Computed values

With r2SCAN+U, we obtain for FeVO4 (I-4) an electron density of states mass of 4.1 m_e, an effective density of conduction states at 300 K of 2.1e+20 per cm³, a distance to the next conduction band of its spin of 0.04 eV, a hole mass of 7.9 m_e, a hole density of states mass of 9.2 m_e and an effective density of valence states at 300 K of 7e+20 per cm³.

With r2SCAN+rVV10, we obtain for Rb3LaEr2Te6 (C2/m) an electron density of states mass of 1.4 m_e, an effective density of conduction states at 300 K of 4.1e+19 per cm³, a distance to the next conduction band of 0.16 eV, a hole mass of 0.61 m_e, a hole density of states mass of 1.1 m_e and an effective density of valence states at 300 K of 3e+19 per cm³.

With r2SCAN+rVV10, we obtain for CaSn4Se5 (Immm) an electron density of states mass of 0.36 m_e, an effective density of conduction states at 300 K of 5.4e+18 per cm³, a distance to the next conduction band of 0.33 eV, a hole mass of 0.11 m_e, a hole density of states mass of 0.18 m_e and an effective density of valence states at 300 K of 2e+18 per cm³.

Calculations on Sr2MnSbO6 (I4/m) with r2SCAN+U yield an electron density of states mass of 1.1 m_e, an effective density of conduction states at 300 K of 3.1e+19 per cm³, a distance to the next conduction band of its spin of 4.60 eV, a distance to the conduction bottom of the other spin of 1.35 eV, a hole mass of 0.87 m_e and a hole density of states mass of 0.67 m_e.

With r2SCAN+rVV10, we obtain for Cs2Ac2PaSe6 (C2/m) an electron density of states mass of 5.0 m_e, an effective density of conduction states at 300 K of 2.8e+20 per cm³, a distance to the next conduction band of its spin of 0.00 eV, a distance to the conduction bottom of the other spin of 0.14 eV, a hole density of states mass of 13 m_e and an effective density of valence states at 300 K of 1.2e+21 per cm³.

Calculations on C11H11ClN2O6S (P-1) with r2SCAN+rVV10 yield an electron density of states mass of 7.2 m_e, an effective density of conduction states at 300 K of 4.9e+20 per cm³, a distance to the next conduction band of 0.04 eV, a hole mass of 3.1 m_e, a hole density of states mass of 3.5 m_e and an effective density of valence states at 300 K of 1.6e+20 per cm³.

Calculations on Bi2AmO4I (P4/mmm) with DFT (r2SCAN) yield an electron density of states mass of 0.26 m_e, an effective density of conduction states at 300 K of 3.3e+18 per cm³, a distance to the next conduction band of its spin of 1.00 eV, a hole mass of 27 m_e, a hole density of states mass of 28 m_e and an effective density of valence states at 300 K of 3.8e+21 per cm³.

With r2SCAN+rVV10, we obtain for CsBeCl3 (C2/m) an electron density of states mass of 0.44 m_e, an effective density of conduction states at 300 K of 7.4e+18 per cm³, a distance to the next conduction band of 0.21 eV, a hole mass of 6.0 m_e, a hole density of states mass of 13 m_e and an effective density of valence states at 300 K of 1.2e+21 per cm³.